r2SCAN meta-GGA gives GaInMg₆ [P4/mmm] a C_abs/V of a small sphere in water (400–700 nm) of 7.7 μm²/μm³ and a C_abs/V of a small sphere in water (700–1350 nm) of 1.9 μm²/μm³.
r2SCAN meta-GGA predicts that ScCo4P2 [P42/mnm] has a principal EFG component Vzz at the Sc site of -2.11 ×10²¹ V/m², an EFG asymmetry (Sc) of 0.70, an unsigned quadrupole coupling constant (QCC) of Sc of 11.2 MHz, a highest-frequency Sc NQR line of 2.28 MHz, a principal EFG component Vzz at the Co site of 1.75 ×10²¹ V/m² and an EFG asymmetry (Co) of 0.72.
r2SCAN+rVV10 predicts that Ba2SrZn2P4 [C2/m] has a bulk modulus of 55.5 GPa.
r2SCAN meta-GGA gives ZnRhFeV [F4̄3m] an average QTAIM atomic volume of V of 9.8 Å^3, an average QTAIM atomic volume of Fe of 12.4 Å^3, an average QTAIM atomic volume of Rh of 17.5 Å^3 and an average QTAIM atomic volume of Zn of 11.4 Å^3.
r2SCAN+rVV10 gives HgCdTe2 [Pnma] an average QTAIM atomic volume of Hg of 31.4 Å^3, an average QTAIM atomic volume of Cd of 25.7 Å^3 and an average QTAIM atomic volume of Te of 44.2 Å^3.
r2SCAN meta-GGA gives ZnAuLaGe₂ [I4̄m2] a mean atomic volume of 20 A^3/atom.
r2SCAN meta-GGA gives YBO₃ (yttrium borate) [P1̄] an occupation n_4d per Y atom of 1.1, an occupied Y 4d band center relative to the valence band maximum of -3.05 eV, an occupation n_2p per B atom of 1.0, an occupied B 2p band center relative to the valence band maximum of -4.27 eV, an occupation n_2p per O atom of 4.9 and an occupied O 2p band center relative to the valence band maximum of -2.55 eV.
r2SCAN meta-GGA gives Ni₇Co [Fm3̄m] a bare Drude plasma energy of 6.76 eV, a Q_LSP (−ε′/ε″) at 633 nm of 0.55, an opaque-surface solar absorptance α_sol of 28 %, a T_lum (film thickness 10 nm) of 18 % and an average interband contribution to Im(ε) in the 800–2500 nm range of 34.
r2SCAN meta-GGA gives LiVSeS [P63mc] an unsigned quadrupole coupling constant (QCC) of S of 3.96 MHz and a highest-frequency S NQR line of 1.98 MHz.
r2SCAN meta-GGA predicts that Mg3PtAg [Cmcm] has a maximum ρλ over the transport axes of 14.8 ×10⁻¹⁶ Ω m².
r2SCAN meta-GGA gives Zn₄NbSc₅ [P4/mmm] an average interband contribution to Im(ε) in the 800–2500 nm range of 21.
HSE06 hybrid DFT gives LuLiK₂As₂ [Ibam] a calculated band gap of 2.0 eV.
r2SCAN meta-GGA gives BaCe(PO₄)₂ (barium cerium(IV) phosphate) [C2/c] an average Ba Bader charge of 1.73 e, an average Ce Bader charge of 2.52 e, an average P Bader charge of 3.87 e and an average O Bader charge of -1.50 e.
r2SCAN meta-GGA gives Zr2Zn15Al2 [R-3m] an Im ε_inter at ħω = 3 eV of 33 and an Im ε_inter at ħω = 5 eV of 6.4.
r2SCAN+rVV10 gives C₂₂H₃₂N₄O₄ [P1̄] a band-gap shift per unit pressure of 16.1 meV/GPa, a calculated bandgap volume deformation potential αV of -0.18 eV, a calculated volume deformation potential of the minimum direct band gap of -0.33 eV and a bulk modulus of 11.0 GPa.
r2SCAN+U+rVV10 predicts that InCuRbBr₆ [P1] has an average QTAIM atomic volume of Rb of 29.1 Å^3, an average QTAIM atomic volume of Cu of 13.0 Å^3, an average QTAIM atomic volume of In of 15.4 Å^3 and an average QTAIM atomic volume of Br of 38.1 Å^3.
r2SCAN meta-GGA predicts that Al₃AuMg₃Ge₂ [P6̄2m] has a real dielectric function ε1(633 nm) of 19 and an imaginary permittivity ε″ at 633 nm of 37.
r2SCAN meta-GGA gives Sn₂ZnMg [P4/mmm] an Im ε_inter at ħω = 0.5 eV of 102, an Im ε_inter at ħω = 0.75 eV of 48, an Im ε_inter at ħω = 1 eV of 38, an Im ε_inter at ħω = 1.25 eV of 23, an Im ε_inter at ħω = 1.5 eV of 25 and an Im ε_inter at ħω = 2 eV of 17.
r2SCAN meta-GGA predicts that AlZn₅Ag₂ [Pbam] has a principal EFG component Vzz at the Al site of -0.62 ×10²¹ V/m², an EFG asymmetry (Al) of 0.67, an unsigned quadrupole coupling constant (QCC) of Al of 2.20 MHz and a highest-frequency Al NQR line of 0.616 MHz.
r2SCAN meta-GGA gives half-Heusler BiNiMg an occupation n_3d per Ni atom of 9.1, a Ni 3d-band center vs. EF (occupied states) of -1.54 eV, an occupation n_6s per Bi atom of 1.8, a Bi 6s-band center vs. EF (occupied states) of -11.38 eV, an occupation n_6p per Bi atom of 4.1 and a Bi 6p-band center vs. EF (occupied states) of -3.24 eV.
r2SCAN meta-GGA predicts that Sc2Rh5B2As [P4/mbm] has an occupation n_4s per As atom of 1.6, an As 4s-band center vs. EF (occupied states) of -12.41 eV, an occupation n_4p per As atom of 3.5 and an As 4p-band center vs. EF (occupied states) of -5.06 eV.
r2SCAN+rVV10 gives CrVSe4 [P-6m2] a hole effective density of states (Nv) at 300 K of 2.8e+19 cm⁻³, an energy separation to the next valence band of the same spin of 0.22 eV and a depth of the opposite-spin valence-band top below the VBM of 0.20 eV.
r2SCAN meta-GGA gives VUB₄ [Pbam] a stiffness coefficient c11 of 531 GPa, a stiffness coefficient c12 of 31.6 GPa, a stiffness coefficient c13 of 137 GPa, a stiffness coefficient c22 of 533 GPa, a stiffness coefficient c23 of 140 GPa and a stiffness coefficient c33 of 352 GPa.
r2SCAN+rVV10 gives Cu3TiTe4 [P-43m] a reflectivity at 450 nm of 33 %, a reflectivity at 550 nm of 42 %, a reflectivity at 633 nm of 39 % and a reflectivity at 650 nm of 37 %.
r2SCAN+rVV10 predicts that Cu₂AgRbBr₄ [I222] has a formation energy from the elements of -0.7 eV per atom.
r2SCAN meta-GGA gives Ni₂CoMg₃ [Fd3̄m] a magnetic moment of 0.4 μ_B/atom.
r2SCAN meta-GGA predicts that LaCeSi [I4/mmm] has an Im ε_inter at ħω = 0.5 eV of 64, an Im ε_inter at ħω = 0.75 eV of 34, an Im ε_inter at ħω = 1 eV of 35, an Im ε_inter at ħω = 1.25 eV of 28, an Im ε_inter at ħω = 1.5 eV of 25 and an Im ε_inter at ħω = 2 eV of 19.
r2SCAN meta-GGA predicts that In₄Mg [I4/m] has a principal EFG component Vzz at the Mg site of 0.12 ×10²¹ V/m², an EFG asymmetry (Mg) of 0.00, an unsigned quadrupole coupling constant (QCC) of Mg of 0.554 MHz, a highest-frequency Mg NQR line of 0.166 MHz, a principal EFG component Vzz at the In site of 2.71 ×10²¹ V/m² and an EFG asymmetry (In) of 0.23.
r2SCAN meta-GGA predicts that ZrHfCN [R3m] has a minimum Hf–C interatomic distance of 2.28 Å, a minimum Hf–N interatomic distance of 2.30 Å and a minimum Zr–C interatomic distance of 2.31 Å.
r2SCAN meta-GGA gives LaTaNbGe2 [I-4m2] an average interband contribution to Im(ε) in the 800–2500 nm range of 20.
r2SCAN meta-GGA predicts that AuRbF₆ [R3̄m] has a calculated minimum vertical band gap in the presence of SOC of 2.79 eV.
r2SCAN+U gives Mn2Rh2O7 [Fd-3m] a saturation magnetisation μ_0M_s of 0.60 T and a spin polarisation at the Fermi level of 100 %.